Calculated properties

PBEsol on HSE06 geometries gives a substitutional Br impurity at the O site in beta-Ga₂O₃ (net charge +2, electron spin 1/2, host O site with 3 bonds to Ga averaging 1.91 Å, symmetry close to C1) (remark: this charge is never the stable one) a total bromine spin population of 0.25 electrons, a total gallium spin population of 0.01 electrons and a total oxygen spin population of 0.74 electrons.